Compound & Space group & Case & Method & Remark & Result \\
\hline
LuIrF$_6$ & R-3 & - & TM & doubtful & orientationally averaged effective hole mass (harmonic average) 4.439 m_0 \\
In$_2$GaAlN$_4$ & P-42m & biaxially strained by -2% in the (001) plane & GFN1-xTB (tight binding) & - & volume 14.5 Å³/atom \\
Pd$_2$PtSe$_6$ & R-3 & - & HSE06 hybrid DFT & doubtful: it includes the strain energy of another functional's geometry & mixing enthalpy with respect to P-3m1 PdSe$_2$ and P-3m1 PtSe$_2$ 7.680 meV per atom \\
pyrite-type magnesium peroxide & - & biaxially strained by -1% in the (001) plane & DFT (PBEsol) & - & lowest Γ-point phonon frequency excluding acoustic modes (imaginary reported as negative) 215.4 cm^-1; lattice thermal conductivity at 300 K, averaged over x, y and z 36.58 W/m·K; lattice thermal conductivity (κ$_{xx}$ + κ$_{yy}$ + κ$_{zz}$)/3 at 300 K with one isotope per element 38.59 W/m·K \\
CsLi$_2$ScBr$_6$ & R-3 & - & r2SCAN+D3(BJ) & without LO-TO splitting & highest-frequency Γ mode without LO–TO splitting 318 cm^-1 \\
D022 TaPt3 & I4/mmm & on the lattice of VPt3 & MACE-MPA-0 (machine-learned potential) & without LO-TO splitting & highest-frequency Γ mode without LO–TO splitting 167 cm^-1 \\
Sr$_2$CdC$_3$N$_6$ & C2/m & - & TPSS & - & m$_e$* 0.89 m_0 \\
AsSeCl & P3m1 & - & SG4 & doubtful & average high-frequency dielectric constant 9.853; isotropically averaged refractive index n(λ → ∞) 3.139 \\
Ta$_2$Sn$_2$S$_7$Se & P3m1 & - & rVV10 & - & volume 22.1 Å³/atom \\
Cd$_3$PBr$_2$Cl & Pm & - & PET-OMAD-S (machine-learned potential) & - & volume 32.1 Å³/atom \\
Zn$_4$Si & Cmmm & - & r2SCAN+SOC & - & volume 15.8 Å³/atom \\
Rb$_2$GeF$_4$Br$_2$ & I4/mmm & biaxially strained by +0.75% in the (100) plane & r2SCAN+rVV10 & - & volume 24.4 Å³/atom \\
MgTaPt2 & P4/mmm & - & DFT (PBEsol) & without LO-TO splitting & highest-frequency Γ mode without LO–TO splitting 293 cm^-1 \\
corundum-type vanadium sesquioxide & - & - & TASK & - & magnetic moment 0.80 Bohr magnetons per atom \\
Mg$_3$Zn$_5$S$_8$ & P3m1 & - & r2SCAN meta-GGA & without LO-TO splitting & highest-frequency Γ mode without LO–TO splitting 426 cm^-1 \\
SrCaAuAg & Amm2 & - & DFT-LDA & - & volume 26.1 Å³/atom \\